According to LAK on r2SCAN geometries, an O atom (neighbours Ga at 1.84 Å (which has 4 O), Zn at 2.19 Å (4 O), In at 2.26 Å (5 O), In at 2.35 Å (5 O); 2.91 Å from the defect) at an O vacancy (charge 0; the missing O was bonded to 2 In, 1 Ga and 1 Zn; nearest metals Ga at 1.7 Å, In at 2.0 Å, In at 2.2 Å, Zn at 2.2 Å and Zn at 3.1 Å) in amorphous In-Ga-Zn-O (In:Ga:Zn = 2:1:1) (remark: such values missed their lab check; a learned potential made the glass; it may ionize in a larger cell) has a NQCC C_Q for ¹⁷O of 3.59 MHz and a quadrupolar asymmetry of 0.82.
According to rev-vdW-DF2, H atom transfer from adsorbed CH3CH2CH2CH2 to the Si-terminated CoSi2(111) surface, leaving CH3CH2CH2CH* (remark: not checked against measurements) has a reaction energy at infinite separation of the adsorbed species of 0.21 eV.
According to r2SCAN+rVV10, MoO2Cl2 adsorbed on amorphous WO3 with 4.1 OH per nm² (a model of tungsten's native oxide) (1.46 nm² cell) (remark: not checked against measurements; one patch of a glass that a learned potential made) has a molecular adsorption energy (negative if bound) of -0.76 eV.
According to HSE06, a defect pair of a substitutional B impurity at the Si site and the O vacancy (B_Si–V_O) in quartz (SiO2) (space group No. 154) (net spin 0 μB at charge +1 and 1 μB at charge 0, in a metastable form at charge 0) (remark: from an extrapolated curve; such values missed their lab check) has a reorganization energy in charge state 0, from the optimized geometry of charge state +1 of 3.26 eV.